| Crystal | Space group | Case | Theory | Remark | Result |
|---|---|---|---|---|---|
| Ni2Cu | C2/c | (010) surface, 8.6 Å film | DFT-HSE06 | doubtful: it includes the strain energy of another functional's geometry | E_surf 1.40 J m⁻² |
| CaYAuSn | F-43m | (110) surface, 10.3 Å film | PET-MAD-S 1.6 (machine-learned potential) | - | E_surf 0.82 J m⁻² |
| trigonal Pd9Ca3B2Ge | P-3 | Ca-site Cd (CdCa) (12-fold site), 1/9 substitution | r2SCAN+SOC | doubtful: it includes the strain energy of another functional's geometry | substitution energy 1.07 eV |
| Cu4In3Sn | Pmm2 | neutral Cu vacancy (next to 2 Cu, 3 In and 4 Sn), 32-atom cell | DFT-r2SCAN | - | D(E) averaged from about 0.4 eV below to about 0.4 eV above EF 0.318 states/eV per atom |
| hexagonal AuMn4C2As | P-6m2 | - | HSE03 | - | D(E) averaged from about 0.4 eV below to about 0.4 eV above EF 0.382 states/eV per atom; spin polarisation in the vicinity of the Fermi level -16.14 %; maximum site-projected spin moment 3.165 Bohr magnetons |
| tetragonal RbCs3Br4 | I4/mmm | neutral Br self-interstitial (Br_{i}), 32-atom supercell, referenced to the pure elements | DFT (LDA) | doubtful: it includes the strain energy of another functional's geometry | formation energy E_f 0.16 eV |
| tetragonal SnTiZr | I4/mmm | - | DFT-r2SCAN | - | D(E) averaged from about 0.2 eV below to about 0.2 eV above EF 0.582 states/eV per atom; spin polarisation in the vicinity of the Fermi level -14.66 %; maximum site-projected spin moment 0.979 Bohr magnetons |
| trigonal Pt2YBaP2 | P-3m1 | (11-20) slab, slab thickness = 10.3 Å | HSE12s | - | WF 3.60 eV |
| cubic OsLaRb2O6 | Fm-3m | La-site Sc (ScLa), 1/4 substitution | DFT-PBEsol | - | D(E) averaged from about 0.4 eV below to about 0.4 eV above EF 0.445 states/eV per atom |
| tetragonal CdCu2SiS4 | I-42m | Cd-site Bi (BiCd), 1/5 substitution | DFT-PBEsol | - | net spin magnetization integrated over the cell 1 Bohr magnetons; maximum site-projected spin moment 0.268 Bohr magnetons |
| trigonal Cu2CaAs2 | P-3m1 | - | DFT-PBEsol | - | D(E) averaged from about 0.2 eV below to about 0.2 eV above EF 0.712 states/eV per atom |
| monoclinic VHf2S4Te2 | C2/m | two-dimensional crystal, layer count 1 | r2SCAN+D3(BJ) | doubtful: it includes the strain energy of another functional's geometry | E_form -1.22 eV atom⁻¹ |